Computed values

[r²SCAN] Ru2Al3 in No. 139, fluorine trapped by the ruthenium vacancy, F coordination: 5 Al, incl. E_f(V_Ru) vs. elemental Ru, F source: HF, H2 released (remark: not checked against measurements): solution energy without ZPE correction = 2.05 eV, ZPE-corrected solution energy = 1.97 eV
[HSE06 on r²SCAN geometries] interstitial Cu in amorphous ZnSnO3, q = +1, EF = Eg/2 above the VBM, average of the lowest-energy sites of all cells (remark: not checked against measurements; a learned potential made the glass): solution energy relative to an isolated Cu atom = -3.58 eV
[r²SCAN+rVV10] amorphous MgSiO3, one H2 molecule, at one cell's lowest site, centred 2.43 Å from the nearest atom of the undisturbed glass, closest contact H to O 2.19 Å (remark: not checked against measurements; a learned potential made the glass): dissolution energy (referenced to the free gas, negative if favorable) = -0.14 eV, vibrational zero-point contribution to the solution energy E_sol = 0.11 eV
[PBEsol on r²SCAN geometries] nickel interstitial in methylated silica glass (SiCOH) with two methyls per three silicon atoms, q = -1, EF = Eg/2 above the VBM, average of the lowest-energy sites of all cells (remark: not checked against measurements; the glass is a bond-switching model; an electronic state is unsure): formation energy with μ_Ni = E(bulk Ni) = 5.34 eV, solution energy relative to an isolated Ni atom = -0.12 eV
[DD-PBE0 on r²SCAN geometries] an extra Ca atom in amorphous SiO2, charge 0, mean over cells' lowest sites (remark: not checked against measurements; a learned potential made the glass): solution energy relative to an isolated Ca atom = -1.95 eV
[optB86b-vdW on r²SCAN geometries] V2AlC in P63/mmc, Cu on Al's site (remark: not checked against measurements): defect formation energy of dissolved Cu, chemical potentials fixed by bulk Cu and bulk Al = 0.90 eV
[rev-vdW-DF2 on r²SCAN+rVV10 geometries] hydrogenated amorphous carbon (a-C:H, 36 at.% H, C96H54 cell), one CO molecule, lowest-energy site in one cell, centered 2.64 Å from the nearest atom of the pristine glass, shortest contact O–H 2.67 Å (remark: not checked against measurements; the glass is a bond-switching model; for the intact gas, which may also react with the glass): dissolution energy (referenced to the free gas, negative if favorable) = -0.31 eV
[r²SCAN+rVV10 on rescaled r²SCAN geometries] TiAlN2 in I41/amd, interstitial F, most stable site, F takes a site of N and pushes that atom out, F next to 2 Al and 3 Ti and 1 N, host N displaced off the lattice sites, F taken from F2 gas (remark: not checked against measurements): solution energy without ZPE correction = 1.85 eV, solution energy with zero-point vibrational energy (ZPVE) evaluated at the r2SCAN level = 1.89 eV
[r²SCAN] WC in No. 187, Ag replacing W (AgW) (remark: not checked against measurements): defect formation energy of dissolved Ag, chemical potentials fixed by bulk Ag and bulk W = 5.84 eV
[r²SCAN] an extra Pt atom in amorphous Pd78Cu6Si16, relaxed from the largest voids, mean over sites (remark: not checked against measurements; a learned potential made the glass): formation energy with μ_Pt = E(bulk Pt) = 0.36 eV
[PBEsol on r²SCAN geometries] Ti5Si3 in P63/mcm, interstitial Li (remark: not checked against measurements): heat of solution of Li from bulk lithium = 1.88 eV
[rev-vdW-DF2 on r²SCAN+rVV10 geometries] non-crystalline silicon oxycarbide containing 9 atom % C but no H (simulation cell Si42C10O64), one HCl molecule, lowest-energy site in one cell, centered 3.26 Å from the nearest atom of the pristine glass, shortest contact H–O 2.03 Å (remark: not checked against measurements; the glass is a bond-switching model; for the intact gas, which may also react with the glass): dissolution energy (referenced to the free gas, negative if favorable) = -0.48 eV
[r²SCAN] RuAl in No. 221, interstitial O (O_i), lowest-energy site, O coordinated by 2 Al and 4 Ru, relative to gas-phase O2 (remark: not checked against measurements): solution energy without ZPE correction = -0.99 eV, ZPE-corrected solution energy = -0.95 eV
[PBEsol on r²SCAN geometries] TaSi2 in No. 180, interstitial Mn (Mn_i) (remark: not checked against measurements): heat of solution of Mn from bulk manganese = 1.97 eV
[optB86b-vdW on r²SCAN geometries] TiN in No. 225, Ag replacing Ti (AgTi) (remark: not checked against measurements): defect formation energy of dissolved Ag, chemical potentials fixed by bulk Ag and bulk Ti = 6.79 eV
[r²SCAN+rVV10 on rescaled r²SCAN geometries] Rh in Fm-3m, interstitial I, most stable site, I taken from I2 gas (remark: not checked against measurements; the small cell strains the interstitial, raising its energy): solution energy without ZPE correction = 8.45 eV, solution energy with zero-point vibrational energy (ZPVE) evaluated at the r2SCAN level = 8.49 eV
[PBEsol on r²SCAN geometries] one extra Ru atom in carbon-doped silicon oxide (SiCOH) with a 1:3 methyl-to-Si ratio, q = +2, EF = Eg/2 above the VBM, average of the lowest-energy sites of all cells (remark: not checked against measurements; the glass is a bond-switching model; this method may prefer other sites): formation energy with μ_Ru = E(bulk Ru) = 7.49 eV, solution energy relative to an isolated Ru atom = -0.28 eV
[HSE06 on r²SCAN geometries] an extra Ru atom in amorphous Hf2Si2O5N2, charge +1, Fermi level at mid-gap, mean over cells' lowest sites (remark: not checked against measurements; a learned potential made the glass): solution energy relative to an isolated Ru atom = -3.10 eV
[r²SCAN+rVV10] a-Ga2O3, one He atom, lowest-energy site in one cell, centered 2.44 Å from the nearest atom of the pristine glass, shortest contact He–Ga 2.46 Å (remark: not checked against measurements; a learned potential made the glass): dissolution energy (referenced to the free gas, negative if favorable) = 0.22 eV, vibrational zero-point contribution to the solution energy E_sol = 0.06 eV
[rev-vdW-DF2 on r²SCAN+rVV10 geometries] organosilicate glass (SiCOH) with one methyl group to each Si (modelled as Si22C22O33H66), one CO2 molecule, at one cell's lowest site, centred 2.37 Å from the nearest atom of the undisturbed glass, closest contact O to H 2.54 Å (remark: not checked against measurements; the glass is a bond-switching model): dissolution energy (referenced to the free gas, negative if favorable) = -0.28 eV
[r²SCAN+rVV10] a-Si2N2O, one N2 molecule, lowest-energy site in one cell, centered 2.48 Å from the nearest atom of the pristine glass, shortest contact N–O 2.48 Å (remark: not checked against measurements; a learned potential made the glass; for the intact gas, which may also react with the glass): dissolution energy (referenced to the free gas, negative if favorable) = 0.58 eV, vibrational zero-point contribution to the solution energy E_sol = 0.06 eV
[r²SCAN] an extra Na atom in amorphous sp²-bonded BN, charge +1, Fermi level at mid-gap, mean over cells' lowest sites (remark: not checked against measurements; the glass is a bond-switching model; the glass settled further in some cells): formation energy with μ_Na = E(bulk Na) = -1.43 eV, solution energy relative to an isolated Na atom = -2.50 eV
[RPBE on r²SCAN geometries] Ti3SiC2 in No. 194, W replacing Ti (WTi), lowest-energy inequivalent site (remark: not checked against measurements): defect formation energy of dissolved W, chemical potentials fixed by bulk W and bulk Ti = 1.00 eV
[optB86b-vdW on r²SCAN geometries] TaN in No. 187, W replacing Ta (WTa) (remark: not checked against measurements): defect formation energy of dissolved W, chemical potentials fixed by bulk W and bulk Ta = 1.60 eV